trigonal CdCl6KSb in P312, (0001) biaxial strain, ε∥ = -3%, ε⊥ = 0 / HISS+SOC / calculated minimum vertical band gap: 4.348 eV / energy relative to the unstrained structure: 9.452 meV/atom / average of the two in-plane principal stresses (tension taken as positive): -1.716 GPa